Simulation summary

We ran DD-RSH-CAM on Cuᵢ⁰ in La₂BiFeO₆ (R3, #146) (30-atom cell) and found that its calculated widest gap near the Fermi level is 2.968 eV, its calculated gap between filled and empty levels is 2.968 eV, its net spin moment of the cell is 14 μB and its largest spin moment on one atom is 4.380 μB.
We ran DFT (PBEsol) on RbLiTeCl₆ (P312, #149) and found that its elastic constant C33 is 15.29 GPa, its elastic constant C44 is 6.31 GPa, its Poisson's ratio (Hill average) is 0.312, its longitudinal speed of sound in a polycrystal is 2.816 km/s, its transverse speed of sound in a polycrystal is 1.471 km/s and its elastic Debye temperature is 156.7 K.
When a 2D sheet of Hf₂TiS₆ is calculated with mBEEF, the electron affinity is 5.6 eV.
We ran HSE06 hybrid DFT on V_{Ga}⁰ (site 3 of 3) in Ga₃AlNAs₃ (Pm, #6) (32-atom cell, from the pure elements) (remark: doubtful: it includes the strain energy of another functional's geometry) and found that its defect formation energy is 2.9 eV.
When Se_{S}⁰ in Ba₂Cu₂SSe₂ (C2/m, #12) (28-atom cell, from the pure elements) is calculated with DFT (PBEsol), the defect formation energy is 0.6 eV.
When Cu substituting for Al in PdAl (P213) (1 in 16) is calculated with HSE06 hybrid DFT, the density of states within about 0.4 eV of the Fermi level is 0.287 states/eV per atom.
When FrCdP(100) (P4/nmm, #129) (20.2 Å film) is calculated with HSEsol+SOC (remark: doubtful: it includes the strain energy of another functional's geometry), the surface energy is 0.4 J/m2.
When Mg₂MnNi₃ (P6₃/mmc, #194) is calculated with DFT (PBEsol), the density of states within about 0.4 eV of the Fermi level is 0.696 states/eV per atom, the spin polarisation near the Fermi level is 14.28 %, the shear modulus (Hill average) is 67.60 GPa, the Young's modulus (Hill average) is 171.8 GPa, the elastic constant C11 is 227.9 GPa and the elastic constant C12 is 78.56 GPa.